Task: estimate the PBEsol on r2SCAN geometries result for Pt on Ta's site at the stacking fault on (0001) in TaSi2 (space group P6222) (with a shift of 1/6[2-1-10]) (remark: not checked against measurements).
Answer: segregation energy (on the site nearest the fault plane, negative if bound) 0.189 eV and segregation energy (on the lowest site near the fault, negative if bound) -0.464 eV

Task: estimate the r2SCAN-D4//ωB97X-D3(BJ) result for the gas-phase dissociative electron attachment e⁻ + MoCl4(OtBu) → MoCl3(OtBu) + Cl⁻ (remark: not checked against measurements).
Answer: thermochemical threshold energy at 0 K -0.97 eV

Q: What does DFT-r2SCAN give for the 11 O atoms (those within 4 Å of the defect) at an O vacancy (charge +2; the missing O was bonded to 2 In and 1 Zn; nearest metals In at 2.0 Å, In at 2.1 Å, Zn at 2.8 Å, Zn at 3.3 Å and Zn at 3.5 Å) in amorphous In-Zn oxide (In:Zn = 1:1) (remark: not checked against measurements; a learned potential made the glass; without the cell's charged background, about 0.2 eV higher per unit of positive charge)?
A: The mean initial-state O 1s binding-energy shift (relative to the same atoms without the defect) is 0.17 eV.

Q: What does HSE06-D3(BJ)//r2SCAN+rVV10 give for the reaction B2H6(g) → BH3* + BH3(g) (dissociative adsorption) at the two atoms of one dimer (bare Si and bare Si) on H-precovered Si(001)-(2×1), reaction site excepted, with one Sb atom in the subsurface directly under the site (2.36 nm² slab cell) (remark: not checked against measurements)?
A: The adsorption energy before reaction (negative if bound) is -0.31 eV and the reaction energy (from the separated reactants to the separated products) is 1.05 eV.

Q: What does RPBE//r2SCAN+rVV10 give for hydroxylated bixbyite Y2O3(111), with 3.1 bridging OH per nm², after adsorbing 1.0 HF per nm² (1.94 nm² cell)?
A: The shift of the vacuum level from the unmodified surface (against the potential deep in the slab) is -0.06 eV.

Task: estimate the DFT-HSE06 result for C on Al's site in wurtzite AlN (space group P63mc) (charge +2, spin 1/2, about Cs symmetry, nucleus: Al with 4 N at 1.88 to 1.90 Å, 3.37 Å from the atom with the most spin) (remark: the isotropic part lacks core polarization).
Answer: principal ²⁷Al hyperfine value (smallest in size) 0.19 MHz, principal ²⁷Al hyperfine value (middle in size) 0.28 MHz and principal ²⁷Al hyperfine value (largest in size) 2.01 MHz

Q: What does RPBE give for MeOH adsorbed on bare NiAl(110) (coverage 1.08 per nm², intact) (remark: the same calculation in r2SCAN+rVV10 missed its lab check)?
A: The adsorption energy (negative if bound) is -0.25 eV.

Q: What does B3LYP-D4/C-PCM with no outer waters give for [Cu(C5H7O2)(H2O)4]⁺(aq) (octahedral, doublet, ligand bound by 2 carbonyl O; ligand, in any protonation state: acetylacetonate)?
A: The highest harmonic wavenumber is 3845 cm-1.

Task: estimate the DFT-r2SCAN result for an O atom (bonded to 1 In, 1 Ga and 2 Zn at 1.83 to 2.52 Å) in amorphous In-Ga-Zn oxide (In:Ga:Zn = 3:1:2) (defect-free, quenched sample 4) (remark: such values missed their lab check; a learned potential made the glass).
Answer: quadrupole coupling C_Q of ¹⁷O 2.62 MHz and field-gradient asymmetry η 0.60

Q: What does r2SCAN+rVV10 give for the 180° (010) wall between ferroelectric domains of Pca21 orthorhombic Hf0.5Zr0.5O2 (with the tetragonal pattern reversed and the polar layers shifted by half a cell, cations ordered in planes that alternate along c, at -1% biaxial strain across the polar axis) (remark: not checked against measurements)?
A: The computed band gap (of a single domain, on the supercell's k-mesh) is 4.5 eV, the computed band gap (with the walls, on the supercell's k-mesh) is 4.2 eV, the valence band edge relative to a single domain's is 0.20 eV and the conduction band edge relative to a single domain's is -0.13 eV.

Q: What does ωB97M-V//ωB97X-D3(BJ) give for gaseous MoSCl2⁻ (quartet, anion of: dichlorosulfidomolybdenum) (remark: the doublet is spin-contaminated, so the true gap may differ much)?
A: The electronic energy of the doublet relative to the quartet is 0.33 eV.

Task: estimate the DFT-r2SCAN result for interstitial C in HfO2 (space group Pca21) (in the lowest form on its migration path) (remark: a rival form or path lies close; not checked against measurements).
Answer: lowest principal value of the elastic dipole (positive if it expands the crystal) (charge -2, Fermi level at the valence band top) 2.6 eV, middle principal value of the elastic dipole (positive if it expands the crystal) (charge -2, Fermi level at the valence band top) 13.0 eV and highest principal value of the elastic dipole (positive if it expands the crystal) (charge -2, Fermi level at the valence band top) 25.6 eV

Task: estimate the HISS result for F_O in a-InGaZnO4 (O site with d(O–Ga) = 1.83 Å and d(O–Zn) = 1.93, 1.96 Å in the defect-free cell) (remark: a learned potential made the glass; not checked against measurements; one site in one model).
Answer: reaction energy of filling the O vacancy (negative if favourable) (from ½F2, charge 0 when empty and +1 when filled, Fermi level at the conduction band minimum) -4.29 eV and reaction energy of filling the O vacancy (negative if favourable) (from ½F2, charge +2 when empty and +1 when filled, Fermi level at the conduction band minimum) -4.39 eV

Task: estimate the r2SCAN on HSE06 geometries result for Cu substituting for Si in 4H-carborundum (space group P6_3mc) (4H polytype, charge +1, spin 1, on the hexagonal site of Si, about C1 symmetry, nucleus: C with 3 Si at 1.87 to 1.90 Å and 1 Cu at 2.00 Å, 3.3 Å from the atom with the most spin).
Answer: net spin on the atom (in its Voronoi cell) 0.233 electrons

Task: estimate the RPBE//rev-vdW-DF2 result for the reaction Ru(PF3)5* → Ru(PF3)4* + PF3* on Ru(0001) precovered with 7.5 O per nm² (1.59 nm² cell).
Answer: energy of the transition state relative to the gas-phase reactant 2.46 eV

Q: What does DFT-r2SCAN give for the P-S pair (P_{Si}–S_{O}) in low quartz (silicon(IV) oxide) (defect charge of +1) (remark: such values missed their lab check)?
A: The initial-state O 1s binding-energy shift from the perfect crystal (one atom 3.3 Å from the defect's centre) is 1.00 eV, the initial-state Si 2p binding-energy shift from the perfect crystal (one atom 3.3 Å from the defect's centre) is 1.27 eV, the initial-state O 1s binding-energy shift from the perfect crystal (one atom 3.4 Å from the defect's centre) is 1.06 eV, the initial-state O 1s binding-energy shift from the perfect crystal (one atom 3.5 Å from the defect's centre) is 1.01 eV, the initial-state O 1s binding-energy shift from the perfect crystal (one atom 3.6 Å from the defect's centre, the lower in value of 2 sorts there) is 0.63 eV and the initial-state O 1s binding-energy shift from the perfect crystal (one atom 3.6 Å from the defect's centre, the higher in value of 2 sorts there) is 0.92 eV.